Computed values

hexagonal sodium phosphide (0001) surface [P6<sub>3</sub>/mmc], d<sub>slab</sub> = 8.8 Å; LDA; ionization potential: 2.45 eV
As<sub>4</sub>Ga<sub>3</sub>In<sub>2</sub>P (11-20) surface [R3m], d<sub>slab</sub> = 8.2 Å; HSE06+D3(BJ); ionization potential: 5.41 eV